Computed values

## BaCu2InS4 [I222]
WC results
computed band gap: 0.0 eV

## K2Sn2PSb [P3m1], fixed Rb2Sn2PSb cell
hybrid DFT (HSE06) results
computed band gap: 0.4 eV

## CrC [Fm-3m], (110) plane strained biaxially by +0.8%
r2SCAN+SOC results
computed band gap: 0.0 eV

## antiperovskite Mg3NP
DD-r2SCANH results
computed band gap: 2.7 eV

## ZnZr3N [Pmmm]
hybrid DFT (HSE06) results
computed band gap: 0.0 eV

## tetragonal PbTiO3 [P4mm]
hybrid DFT (HSE06) results
remark: doubtful: it relaxed to a cell whose proportions differ from the given one's by over 8%
computed band gap: 3.2 eV

## Al2CO [P-4m2], +4.5% biaxial (001) strain at constant perpendicular cell length
revM11 results
computed band gap: 7.5 eV

## ZrTe2 [R-3m], (0001) plane strained biaxially by -0.5%
HSE06+D3(BJ) results
computed band gap: 0.0 eV

## Ti8Mo2NiPt [I4/mmm]
DFT-LDA results
computed band gap: 0.0 eV

## Hf3ZrTi2Au3Cu3 [Cmm2], ε = +2.4% along [001], all other strain components zero
hybrid DFT (HSE06) results
computed band gap: 0.0 eV

## Th2N2Se [P-3m1]
hybrid DFT (HSE06) results
computed band gap: 2.3 eV

## GeSc4STe6 [P-3m1]
HSE03 results
computed band gap: 0.5 eV